Na2RuTaO6 (P21/c)
functional: r²SCAN
largest atomic moment: 1.35 μB
magnetisation: 0.00 T
lead of parallel spins over the best other order: -174 meV per magnetic atom

cupric oxide (CuO) (C2/c)
functional: r²SCAN
largest atomic moment: 0.57 μB
magnetisation: 0.00 T
lead of parallel spins over the best other order: -75 meV per magnetic atom
lab value: CuO (phase not stated): ordered moment 0.68 μB (for Cu, very low temperature)

Tl2HgF4 (P4/mmm)
functional: r²SCAN
volume: 21.6 Å³/atom

FeRuP (Pnma)
functional: r²SCAN
bulk modulus: 215 GPa

Cs3As7 (P21/m), spin-paired calculation
functional: r²SCAN+rVV10
formation energy: -0.47 eV/atom

Cs2YIO6 (Fm-3m)
functional: GGA-PBE
magnetic moment: 0.00 μB/atom

CuGaSe2 (Pna21)
functional: r²SCAN
formation energy: -0.57 eV/atom
lab value: CuGaSe2 (I-42d): formation enthalpy -316.6 kJ/mol, or -0.8203 eV/atom

CsNaCdO2 (C2/c)
functional: DD-r²SCANH with spin-orbit coupling
calculated band gap: 4.02 eV